According to DD-PBE0 on HSE06 geometries, the vacancy-silicon pair (V(N)–Si(Al)) in w-AlN (charge -1, spin 1/2, about Cs symmetry, nucleus: Al with 4 N at 1.89 to 1.91 Å, 3.33 Å from the atom with the most spin, mean of 2 alike) has a ²⁷Al quadrupolar coupling constant of -2.40 MHz and a site spin magnetisation (Voronoi-cell integration) of 0.006 electrons.
At the HSE06 level, Ir on Al's site in α-Al2O3 (space group R-3c) (charge -2, spin 1, about C3 symmetry, nucleus: Al with 6 O at 1.91 to 1.93 Å, 2.7 Å from the atom with the most spin) (remark: this charge is never the stable one) shows a ²⁷Al quadrupolar coupling constant of 1.76 MHz, a nuclear quadrupole coupling asymmetry η of 0.00, a site spin magnetisation (Voronoi-cell integration) of -0.004 electrons, a s-orbital spin population in the atom's PAW sphere of -0.001 electrons, a Np↑ − Np↓ in the atom's PAW sphere of -0.002 electrons and a Nd↑ − Nd↓ in the atom's PAW sphere of -0.001 electrons.